Calculations on orthorhombic Ba$_5$Ga$_2$ (Ibam, #72) with r2SCAN yield a normalized volume derivative of the magnetic moment, (V/M)(dM/dV) of 7.95 and an incompressibility K of 14.3 GPa.
Calculations on monoclinic TaV$_5$C$_6$ (C2/m, #12) with r2SCAN yield a normalized volume derivative of the magnetic moment, (V/M)(dM/dV) of 11.6 and an incompressibility K of 303 GPa.